Computed values

Within LDA, the (11-20) face of In3Te (R-3m) (film thickness 8.2 Å) (remark: doubtful: it includes the strain energy of another functional's geometry) is found to have a surface energy of 0.4 J/m2. Within r²SCAN, the (001) surface of Tl2CdGeS4 (I-42m) (9.7 Å film) is found to have a surface energy of 0.9 J/m2. The (110) surface of EuHg (Pm-3m) (8.1 Å film) was studied in PBEsol, where its surface energy equals 0.7 J/m2. Within PET-MAD-S 1.6 (machine-learned potential), the (110) surface of TaNb2Al (P4/mmm) (7.2 Å film) is found to have a surface energy of 2.3 J/m2. The (101) face of Fe2CoB2 (P4/mbm) (film thickness 7.6 Å) was studied in BEEF-vdW (remark: doubtful: it includes the strain energy of another functional's geometry), where its surface energy equals 2.9 J/m2. The (100) face of Ag7Cu2 (C2/m) (film thickness 13.0 Å) was studied in LDA (remark: doubtful: it includes the strain energy of another functional's geometry), where its surface energy equals 1.5 J/m2. The (001) face of Pt3AgCu8 (C2/m) (film thickness 6.4 Å) was studied in r²SCAN+rVV10 (remark: doubtful: the cells may differ in a second way, such as a distortion that only some of them made, so their differences needn't come from the stated change), where its surface energy equals 2.0 J/m2. The (010) face of Ba3SiI2 (Fddd) (film thickness 10.4 Å) was studied in HISS (remark: doubtful: it includes the strain energy of another functional's geometry), where its surface energy equals 0.3 J/m2.